Calculated properties

KCr₃Te₃ in P6₃/m
functional: DFT (r2SCAN)
electrons per atom (filled shells, Te 5p): 4.7
band centre from the valence band top (filled shells, Te 5p): -2.66 eV

HoFe₂Ge₂ in I4/mmm
functional: DFT (r2SCAN)
electrons per atom (filled shells, Ho 5d): 2.3
band centre from the Fermi level (filled shells, Ho 5d): -2.87 eV
electrons per atom (filled shells, Fe 3d): 6.7
band centre from the Fermi level (filled shells, Fe 3d): -2.77 eV
electrons per atom (filled shells, Ge 4s): 1.3
band centre from the Fermi level (filled shells, Ge 4s): -9.47 eV

ZnAs2 in P43212
functional: DFT (r2SCAN)
electrons per atom (filled shells, Zn 3d): 10
band centre from the valence band top (filled shells, Zn 3d): -6.78 eV
electrons per atom (filled shells, As 4s): 1.7
band centre from the valence band top (filled shells, As 4s): -10.79 eV
electrons per atom (filled shells, As 4p): 3.8
band centre from the valence band top (filled shells, As 4p): -2.95 eV

IrPdIn2 in P4/mmm
functional: DFT (r2SCAN)
electrons per atom (filled shells, Ir 5d): 8.2
band centre from the Fermi level (filled shells, Ir 5d): -2.81 eV
electrons per atom (filled shells, Pd 4d): 9.4
band centre from the Fermi level (filled shells, Pd 4d): -3.44 eV
electrons per atom (filled shells, In 5s): 1.0
band centre from the Fermi level (filled shells, In 5s): -7.19 eV

YB in P4/mmm
functional: DFT (r2SCAN)
electrons per atom (filled shells, Y 4d): 2.0
band centre from the Fermi level (filled shells, Y 4d): -1.74 eV
electrons per atom (filled shells, B 2p): 2.5
band centre from the Fermi level (filled shells, B 2p): -3.17 eV

PtS₂ in Pnma
functional: DFT (r2SCAN)
electrons per atom (filled shells, Pt 5d): 8.2
band centre from the valence band top (filled shells, Pt 5d): -4.40 eV
electrons per atom (filled shells, S 3p): 4.4
band centre from the valence band top (filled shells, S 3p): -3.71 eV

AcMg₂VN₄ in Pmn2₁
functional: DFT (r2SCAN)
electrons per atom (filled shells, Ac 6d): 1.6
band centre from the valence band top (filled shells, Ac 6d): -2.55 eV
electrons per atom (filled shells, Ac 5f): 0.5
band centre from the valence band top (filled shells, Ac 5f): -2.11 eV
electrons per atom (filled shells, V 3d): 3.2
band centre from the valence band top (filled shells, V 3d): -2.74 eV

Y₂FeNiC in P4/mmm
functional: DFT (r2SCAN)
electrons per atom (filled shells, Y 4d): 2.1
band centre from the Fermi level (filled shells, Y 4d): -2.00 eV
electrons per atom (filled shells, Fe 3d): 6.7
band centre from the Fermi level (filled shells, Fe 3d): -2.17 eV
electrons per atom (filled shells, Ni 3d): 8.9
band centre from the Fermi level (filled shells, Ni 3d): -1.55 eV

AuZn₂ in Pnma
functional: DFT (r2SCAN)
electrons per atom (filled shells, Au 5d): 9.8
band centre from the Fermi level (filled shells, Au 5d): -5.26 eV
electrons per atom (filled shells, Zn 3d): 10
band centre from the Fermi level (filled shells, Zn 3d): -7.72 eV

C₂₀H₁₃N₃S in P1̄
functional: r²SCAN+rVV10
electrons per atom (filled shells, S 3p): 3.8
band centre from the valence band top (filled shells, S 3p): -3.85 eV

Sr₂ZrPt₄Sn₃ in P4̄m2
functional: DFT (r2SCAN)
electrons per atom (filled shells, Zr 4d): 3.0
band centre from the Fermi level (filled shells, Zr 4d): -2.53 eV
electrons per atom (filled shells, Pt 5d): 9.1
band centre from the Fermi level (filled shells, Pt 5d): -3.56 eV
electrons per atom (filled shells, Sn 5s): 1.5
band centre from the Fermi level (filled shells, Sn 5s): -7.97 eV

CrRh6Ga in P4/mmm
functional: DFT (r2SCAN)
electrons per atom (filled shells, Cr 3d): 4.9
band centre from the Fermi level (filled shells, Cr 3d): -2.31 eV
electrons per atom (filled shells, Rh 4d): 8.2
band centre from the Fermi level (filled shells, Rh 4d): -2.88 eV
electrons per atom (filled shells, Ga 4s): 1.2
band centre from the Fermi level (filled shells, Ga 4s): -7.12 eV

Fe₆GaGe in P4/mmm
functional: DFT (r2SCAN)
electrons per atom (filled shells, Fe 3d): 6.8
band centre from the Fermi level (filled shells, Fe 3d): -2.75 eV
electrons per atom (filled shells, Ga 4s): 1.3
band centre from the Fermi level (filled shells, Ga 4s): -7.73 eV
electrons per atom (filled shells, Ga 4p): 2.7
band centre from the Fermi level (filled shells, Ga 4p): -4.06 eV

YRhGa₂ in Cmcm
functional: DFT (r2SCAN)
electrons per atom (filled shells, Ga 4p): 2.2
band centre from the Fermi level (filled shells, Ga 4p): -2.89 eV

CsFeCl3·2H2O in Pcca
functional: r²SCAN+U
electrons per atom (filled shells, H 1s): 0.4
band centre from the valence band top (filled shells, H 1s): -8.34 eV
electrons per atom (filled shells, Cl 3p): 5.7
band centre from the valence band top (filled shells, Cl 3p): -2.47 eV

Y₃Au₄Zn₂ in Amm2
functional: DFT (r2SCAN)
electrons per atom (filled shells, Y 4d): 2.3
band centre from the Fermi level (filled shells, Y 4d): -2.60 eV
electrons per atom (filled shells, Au 5d): 9.6
band centre from the Fermi level (filled shells, Au 5d): -5.10 eV
electrons per atom (filled shells, Zn 3d): 10
band centre from the Fermi level (filled shells, Zn 3d): -7.35 eV

LaNi₂BiAs in P4/nmm
functional: DFT (r2SCAN)
electrons per atom (filled shells, Bi 6s): 1.6
band centre from the Fermi level (filled shells, Bi 6s): -11.59 eV
electrons per atom (filled shells, Bi 6p): 3.6
band centre from the Fermi level (filled shells, Bi 6p): -3.49 eV
electrons per atom (filled shells, As 4s): 1.6
band centre from the Fermi level (filled shells, As 4s): -11.54 eV

AcCdIO6 in P312
functional: DFT (r2SCAN)
electrons per atom (filled shells, Cd 4d): 9.9
band centre from the valence band top (filled shells, Cd 4d): -6.07 eV
electrons per atom (filled shells, Ac 6d): 1.0
band centre from the valence band top (filled shells, Ac 6d): -2.98 eV
electrons per atom (filled shells, Ac 5f): 0.4
band centre from the valence band top (filled shells, Ac 5f): -2.36 eV

Gd₂TcGa₆ in Fm3̄m
functional: DFT (r2SCAN)
electrons per atom (filled shells, Gd 5d): 2.2
band centre from the Fermi level (filled shells, Gd 5d): -2.79 eV
electrons per atom (filled shells, Gd 4f): 7.1
band centre from the Fermi level (filled shells, Gd 4f): -5.58 eV
electrons per atom (filled shells, Tc 4d): 6.2
band centre from the Fermi level (filled shells, Tc 4d): -2.28 eV

Sr2IrInN in P4/mmm
functional: DFT (r2SCAN)
electrons per atom (filled shells, Ir 5d): 7.7
band centre from the Fermi level (filled shells, Ir 5d): -2.96 eV
electrons per atom (filled shells, In 5s): 1.6
band centre from the Fermi level (filled shells, In 5s): -5.47 eV
electrons per atom (filled shells, In 5p): 2.6
band centre from the Fermi level (filled shells, In 5p): -1.42 eV

Pt₉Ag₃B₅ in P6̄2m
functional: DFT (r2SCAN)
electrons per atom (filled shells, Pt 5d): 8.9
band centre from the Fermi level (filled shells, Pt 5d): -3.95 eV
electrons per atom (filled shells, Ag 4d): 9.8
band centre from the Fermi level (filled shells, Ag 4d): -4.59 eV
electrons per atom (filled shells, B 2p): 2.5
band centre from the Fermi level (filled shells, B 2p): -5.23 eV

YMn₂CP in Cmcm
functional: DFT (r2SCAN)
electrons per atom (filled shells, Y 4d): 2.1
electrons per atom (filled shells, Mn 3d): 5.8
band centre from the Fermi level (filled shells, Mn 3d): -2.87 eV
electrons per atom (filled shells, C 2p): 3.4
band centre from the Fermi level (filled shells, C 2p): -3.21 eV
electrons per atom (filled shells, P 3p): 4.0

CsRbB₂Br₈ in P3̄
functional: r²SCAN+rVV10
electrons per atom (filled shells, Cs 5p): 6.0
band centre from the valence band top (filled shells, Cs 5p): -6.54 eV
electrons per atom (filled shells, Rb 4p): 6.0
band centre from the valence band top (filled shells, Rb 4p): -9.32 eV
electrons per atom (filled shells, B 2p): 2.2
electrons per atom (filled shells, Br 4p): 5.3

C14H12S6 in C2/c
functional: r²SCAN+rVV10
electrons per atom (filled shells, C 2p): 3.1
electrons per atom (filled shells, H 1s): 0.6
band centre from the valence band top (filled shells, H 1s): -6.08 eV
electrons per atom (filled shells, S 3p): 3.9
band centre from the valence band top (filled shells, S 3p): -4.84 eV